{"compound": "amorphous InGaZnO₄ with a low mass density of 5.24 g cm⁻³", "system": "O atom (bonded to 2 Ga and 1 Zn; 3.34 Å from the defect) at interstitial H (charge +1; as a hydroxyl; nearest metals In at 2.4 Å, In at 2.6 Å, Ga at 2.9 Å, Ga at 3.0 Å and Zn at 3.2 Å)", "method": "r2SCAN meta-GGA", "remark": "such values missed their lab check; a learned potential made the glass", "¹⁷O quadrupole coupling constant (C_Q) [MHz]": -4.81, "quadrupole asymmetry parameter η": 0.85}